Computed values

When S on O's site next to Ta on Hf's site in monoclinic HfO2 (P21/c) (charge 0, spin 1/2, on the O site with 3 Hf at a mean 2.08 Å, about C1 symmetry, nucleus: S with 1 Ta at 2.32 Å, 2 Hf at 2.38 to 2.53 Å and 1 O at 2.66 Å, part of the defect, 2.32 Å from the atom with the most spin) is calculated with PBEsol on HSE06 geometries (remark: the sign means little, as η is near 1), the quadrupole coupling eQVzz/h of ³³S is -7.01 MHz. We ran HSE06 on the point defect S_N in wurtzite AlN (P63mc, no. 186) (charge 0, spin 1/2, about Cs symmetry, nucleus: S with 4 Al at 2.21 to 2.31 Å, part of the defect, 2.31 Å from the atom with the most spin) and found that its quadrupole coupling eQVzz/h of ³³S is 1.56 MHz, its field-gradient asymmetry η is 0.23 and its net spin on the atom (in its Voronoi cell) is 0.001 electrons. When the Bi_Si–S_Si complex in diamond cubic Si (Fd-3m, no. 227) (charge 0, spin 1/2, about Cs symmetry, nucleus: S with 3 Si at 2.30 to 2.33 Å, part of the defect, 2.33 Å from the atom with the most spin) is calculated with PBEsol on HSE06 geometries (remark: probably depends on the cell's size), the quadrupole coupling eQVzz/h of ³³S is 23.4 MHz and the net spin on the atom (in its Voronoi cell) is 0.035 electrons. When S on C's site next to S on C's site in C (Fd-3m) (charge -1, spin 1/2, about Cs symmetry, nucleus: S with 6 C at 1.66 to 2.10 Å and 1 S at 2.35 Å, part of the defect and with the most spin) is calculated with r2SCAN on HSE06 geometries, the quadrupole coupling eQVzz/h of ³³S is 30.7 MHz and the net spin on the atom (in its Voronoi cell) is 0.287 electrons.